According to RPBE//rev-vdW-DF2, the reaction Ni(dmap)* → Ni* + dmap* on Al/Ni-terminated NiAl(110) (dmap: 1-dimethylamino-2-propoxide) has an activation barrier from the adsorbed reactant of 0.94 eV.
At the PBEsol on rescaled r²SCAN geometries level, a self-supporting film (orientation (110), thickness 0.22 nm) of Mo (Im3̄m, cubic) (1 monolayer) (remark: not checked against measurements; the relaxation wasn't fully converged) shows an excess energy over the bulk crystal (0 K) of 3.145 eV/atom and an excess energy per nominal surface area (0 K) of 3.64 J/m².
According to HSE06 (partly with r²SCAN force constants) + T-matrix and Boltzmann transport, In at the Si position in 3C-SiC (F4̄3m, cubic) (N_defect = 1e20 cm^-3, charge state -1, free-carrier scattering omitted) (remark: the same calculation in r2SCAN missed its lab check on dopants that give free carriers; the defect's scattering is probably a little low; may not be converged in the phonon mesh; from a small supercell, whose images affect the defect strongly) has a reduction of the lattice thermal conductivity at 300 K of 60 % and an added thermal resistivity at 300 K of 2.8 m K/kW.
At the r²SCAN-D4//ωB97X-D3(BJ) level, the gas-phase dissociative ionization e⁻ + InMe2Br → InMeBr + CH3⁺ + 2 e⁻ (remark: not checked against measurements) shows a thermochemical threshold energy at 0 K of 12.51 eV.